Simulation summary

At the the RPA on a second structure type (on r2SCAN's orbitals) level, HgAuTe₂ in C2/m shows a RPA relative energy of the chalcopyrite phase of 80 meV/atom and an absolute RPA energy difference relative to the chalcopyrite structure of 80 meV/atom.